Simulation summary

Q: What does r2SCAN give for Zr6GaBi2 intermetallic (space group P-62m)?
A: The density of states at the Fermi energy is 0.33 per eV per atom.

Q: What does r2SCAN give for YRuAl4 intermetallic (space group Pmma)?
A: The density of states at the Fermi energy is 0.31 per eV per atom.